Simulation summary

Zn on Ga's site with added H near the interface of Al2O3 on cation-terminated In0.5Ga0.5As(001) (depth 3.4 Å in In0.5Ga0.5As from interface 1, upper cation-terminated In0.5Ga0.5As(001)/Al2O3 interface) was studied in HSE (remark: one site in one model; not checked against measurements), where its binding energy (positive if bound) relative to interstitial H 7.3 Å into the In0.5Ga0.5As (Fermi level at the VBM of In0.5Ga0.5As) equals 0.75 eV, its binding energy (positive if bound) relative to interstitial H 7.3 Å into the In0.5Ga0.5As (Fermi level at mid-gap of In0.5Ga0.5As) equals 0.75 eV and its binding energy (positive if bound) relative to interstitial H 7.3 Å into the In0.5Ga0.5As (Fermi level at the CBM of In0.5Ga0.5As) equals 0.75 eV.